Simulation summary

| Crystal | Symmetry | Theory | Result |
|---|---|---|---|
| orthorhombic V₂CuBaO₇ | #62 | r²SCAN | conduction-band effective mass along b 4.5 m_e; electron mass parallel to the c-axis 9.6 m_e |
| C5H9N2NaO6 | P-1 | r2SCAN+rVV10 | effective electron mass at 27° to the b* axis 5.0 m_e; conduction-band effective mass at 13° from [11̄1̄] 6.7 m_e; m_e* at 17° from a 19 m_e |
| trigonal Rb₂CsCl₃ | #164 | r2SCAN+rVV10 | in-plane (ab) electron effective mass 0.43 m_e; electron mass parallel to the c-axis 0.44 m_e |
| orthorhombic C₁₀H₆Br₂ | #62 | r2SCAN+rVV10 | electron mass parallel to the c-axis 1.7 m_e; electron effective mass along a 2.5 m_e; conduction-band effective mass along b 30 m_e |
| Li2Cd2TeO6 | C2/m | r²SCAN | conduction-band effective mass along b 0.34 m_e; m_e* at 7° from a 0.36 m_e; m_e* (7° from c*) 0.51 m_e |
| orthorhombic ordered Cs₀.₅Li₀.₅LaS₂ | #63 | r2SCAN+rVV10 | electron effective mass along a 0.42 m_e; conduction-band effective mass along b 0.97 m_e; electron mass parallel to the c-axis 1.9 m_e |
| orthorhombic HfCuKS₃ | #63 | r²SCAN | electron effective mass along a 0.27 m_e; electron mass parallel to the c-axis 4.2 m_e; conduction-band effective mass along b 12 m_e |
| trigonal Sr₂BaPo₃ | #164 | r2SCAN+rVV10 | in-plane (ab) electron effective mass 0.36 m_e; electron mass parallel to the c-axis 0.37 m_e |
| trigonal Cu₂Mg₂Ba₃Sb₄ | #164 | r2SCAN+rVV10 | in-plane (ab) electron effective mass 0.62 m_e; electron mass parallel to the c-axis 1.4 m_e |
| Cs2TlZrOF5 | I4mm | r²SCAN | in-plane (ab) electron effective mass 1.3 m_e; electron mass parallel to the c-axis 1.4 m_e |
| SrLaMnTiO6 | P1 | r2SCAN+U | effective electron mass m*_e (∥ [111]) 0.54 m_e; m_e* (27° from a*) 4.2 m_e; effective electron mass at 24° to the b* axis 6.8 m_e |
| monoclinic BiY₂Rb₂O₆ | #12 | r²SCAN | conduction-band effective mass along b 1.3 m_e; m_e* at 6° from a 1.4 m_e; m_e* (6° from c*) 5.7 m_e |
| orthorhombic N₂H₈MoS₄ | #62 | r2SCAN+rVV10 | conduction-band effective mass along b 0.75 m_e; electron mass parallel to the c-axis 1.6 m_e; electron effective mass along a 1.7 m_e |
| orthorhombic Ta₃Br₇ | #64 | r2SCAN+rVV10 | electron effective mass along a 6.4 m_e; conduction-band effective mass along b 7.4 m_e; electron mass parallel to the c-axis 8.8 m_e |
| orthorhombic NiNa₂SeS | #36 | r²SCAN | electron effective mass along a 0.35 m_e; electron mass parallel to the c-axis 2.0 m_e; conduction-band effective mass along b 6.9 m_e |
| monoclinic dicalcium silicate | #15 | r²SCAN | conduction-band effective mass along b 0.44 m_e; m_e* (15° from c*) 0.49 m_e; m_e* at 15° from a 0.56 m_e |